MoPt [P-6m2], -1% biaxial strain in the (0001) plane; GGA-PBEsol; length of lattice vector a: 2.751 Å; unit cell dimension c: 4.514 Å; D_calc: 16.33 g/cm³; ⟨dNN⟩: 2.751 Å; distance from platinum to the closest atom in its first coordination shell: 2.751 Å; largest Pt–ligand distance in the first coordination shell: 2.760 Å; vs measured: unstrained MoPt (phase not stated): density 15.7 g/cm³ (approximate)
CsHgFeF6 [#74]; PBE+U; length of lattice vector a: 7.815 Å; cell parameter along the b axis: 7.830 Å; unit cell dimension c: 10.82 Å